Calculations on a slab model of the orthorhombic Pca21 Hf0.5Zr0.5O2 (101) surface (free-standing, 4 cation layers) (c-axis polarization, alternating hafnium and zirconium planes, uptake of 1 OH⁻ per 37 Å² on the positive face and as many H⁺ on the negative face) with r2SCAN on r2SCAN+rVV10 geometries (remark: not checked against measurements; sensitive to the arrangement of H) yield a vacuum level difference between the polar faces (positive minus negative) of -0.16 eV.

Calculations on a slab model of the orthorhombic Pca21 ZrO2 (011) surface (free-standing, 8 cation layers) (polar axis along c, each face with 1 × (2 N substituted for 3 O) per 38 Å² surface cell) with PBEsol on r2SCAN+rVV10 geometries (remark: not checked against measurements) yield a vacuum level difference between the polar faces (positive minus negative) of -0.49 eV.

With LDA on r2SCAN+rVV10 geometries, we obtain for a slab model of the orthorhombic Pca21 HfO2 (011) surface (free-standing, 8 cation layers) (polar axis [001], no adsorbates) (remark: not checked against measurements; it may have no barrier to the lower form; only metastable) a vacuum level difference between the polar faces (positive minus negative) of -1.86 eV.

With PBEsol on r2SCAN+rVV10 geometries, we obtain for the 6-cation-layer free-standing (0001) slab of hexagonal wurtzite ZnO (P63mc) (2×2 supercell, 1 OH⁻ adsorbed on the positive surface and as many H⁺ on the negative surface per 36 Å² cell) (remark: not checked against measurements; unsure, as the film's gap is nearly or fully closed in r2SCAN+rVV10; sensitive to the arrangement of H) a vacuum level difference between the polar faces (positive minus negative) of -3.48 eV.